Formula & Symmetry & System & Functional & Remark & Result \\
\hline
monoclinic O2Zr & - & substitutional silicon on the zirconium site, charge 0, atom: Zr with 7 O at 2.02 to 2.28 Å, 3.9 Å from the defect & PBEsol ΔSCF on r2SCAN geometries & such values missed their lab check, which had only other elements & Zr 3d BE shift vs. pristine crystal 0.35 eV \\
ordered Hf0.5Zr0.5O2 & Pc & substitutional fluorine on the oxygen site, polar orthorhombic phase, Hf and Zr in alternate (001) planes, charge -1, on the O site with 2 Zr at 2.03 to 2.16 Å and 1 Hf at 2.13 Å, atom: Zr with 6 O at 2.09 to 2.51 Å and 1 F at 2.21 Å, 2.2 Å from the defect & r2SCAN ΔSCF & such values missed their lab check, which had only other elements & Zr 3d BE shift vs. pristine crystal -1.76 eV; initial-state contribution to the Zr 3d core-level shift relative to the perfect crystal -0.80 eV; final-state term of the Zr 3d CLS (referenced to the defect-free bulk) -0.96 eV \\
alpha-quartz O2Si & - & complex of substitutional zirconium on the silicon site and substitutional fluorine on the oxygen site, charge +1, atom: Zr with 6 O at 1.90 to 2.83 Å, part of the defect & PBEsol ΔSCF on r2SCAN geometries & such values missed their lab check, which had only other elements & Zr 3d BE shift referenced to the zirconium-on-silicon defect with charge 0 1.51 eV \\
Hf0.5Zr0.5O2 (orthorhombic, (100) orientation) on SiO2 (amorphous) & - & Zr atom (bonded to 7 O at 2.03 to 2.26 Å; 6.3 Å into the orthorhombic Hf0.5Zr0.5O2 from the interface) in a stack & HSE06 ΔSCF & atoms' shifts narrowly missed their lab check; one small model of the interface; the alloy is an ordered stand-in & Zr 3d binding energy shift with respect to the average peak position within the orthorhombic Hf0.5Zr0.5O2 0.07 eV \\
amorphous ZrO2 film on amorphous Al2O3 & - & Zr atom (bonded to 5 O at 1.99 to 2.32 Å; 2.3 Å from the defect's centre; 2.0 Å into the amorphous ZrO2 from the interface) at an O vacancy (charge +2; 3.1 Å into the amorphous ZrO2 from the interface) in a stack & r2SCAN ΔSCF on HSE06 geometries & atoms' shifts narrowly missed their lab check; one small model of the interface; includes a wider rearrangement of the stack & XPS binding-energy shift of Zr 3d from the same atom's defect-free value 0.71 eV \\
amorphous ZrO2 on amorphous SiO2 & - & Zr atom (bonded to 6 O at 1.97 to 2.38 Å; 2.8 Å into the amorphous ZrO2 from the interface) in a stack & HSE06 ΔSCF & atoms' shifts narrowly missed their lab check; one small model of the interface & ΔEB(Zr 3d) referenced to the average line position inside the a-ZrO2 layer 0.21 eV \\